Simulation summary

P on Mo's site in 3R-MoS2 (R3m) was studied in r2SCAN+rVV10, where its d_NN(P–S) at q = 0 equals 2.20 Å, its Δr(P) from the lattice site, q = 0 equals 0.64 Å, its d_NN(P–S) at q = -1 equals 2.21 Å and its Δr(P) from the lattice site, q = -1 equals 0.61 Å.